Calculated properties

compound  symmetry  theory  result
monoclinic Tl2BeI4  P21, #4  r2SCAN+rVV10  EFG tensor eigenvalue Vzz for Be 0.028 ×10²¹ V/m²; η of the EFG at Be 0.55; absolute value of the nuclear quadrupole coupling constant of beryllium 0.036 MHz; highest pure quadrupole resonance frequency of beryllium 0.019 MHz
rhombohedral Zr5C3As2  R-3m, #166  DFT-r2SCAN  distance between the nearest zirconium and carbon atoms 2.32 Å; distance between the nearest zirconium and arsenic atoms 2.74 Å
trigonal BaSrCaMgSi2O8  P3m1, #156  DFT-HSE06  calculated band gap 6.6 eV
Ba3Ti4O9  C2  r2SCAN+U  average QTAIM atomic volume of Ba 22.2 Å^3; average QTAIM atomic volume of Ti 8.4 Å^3; average QTAIM atomic volume of O 12.9 Å^3